| Formula | Space group | Case | Functional | Remark | Result |
|---|---|---|---|---|---|
| BaTiO3 | P4mm | tetragonal perovskite structure, in tension along [100], other stresses relaxed | r²SCAN | in r2SCAN the structure is unstable, or nearly so, even before it's strained | Ti-O bond length (most elongated bond of this type) under a tensile strain of 12.5% 2.236 Å; Ti-O bond length (most elongated bond of this type) under a tensile strain of 15% 2.285 Å; Ti-O bond length (most elongated bond of this type) under a tensile strain of 17.5% 2.335 Å; Ti-O bond length (most elongated bond of this type) under a tensile strain of 20% 2.384 Å; Ti-O bond length (most elongated bond of this type) under a tensile strain of 22.5% 2.434 Å; Ti-O bond length (most elongated bond of this type) under a tensile strain of 25% 2.483 Å |
| SrTiO3 | Pm-3m | cubic perovskite structure, in tension along [100], other stresses relaxed | r²SCAN | in r2SCAN the structure is unstable, or nearly so, even before it's strained | Ti-O bond length (most elongated bond of this type) under a tensile strain of 0% 1.953 Å; Ti-O bond length (most elongated bond of this type) under a tensile strain of 1% 1.973 Å; Ti-O bond length (most elongated bond of this type) under a tensile strain of 2.5% 2.002 Å; Ti-O bond length (most elongated bond of this type) under a tensile strain of 5% 2.051 Å; Ti-O bond length (most elongated bond of this type) under a tensile strain of 7.5% 2.100 Å; Ti-O bond length (most elongated bond of this type) under a tensile strain of 10% 2.149 Å |